Computed values

DFT (r2SCAN) gives a complex of carbon substituting for silicon and an oxygen self-interstitial (C_{Si}–O_{i}) in α-quartz SiO2 (lowest-energy configuration for each charge state) (remark: not checked against measurements) a relaxation volume (charge +1, Fermi level at the valence band top) of -5.0 Å³ and a relaxation volume (charge +1, Fermi level at the conduction band bottom) of 9.9 Å³.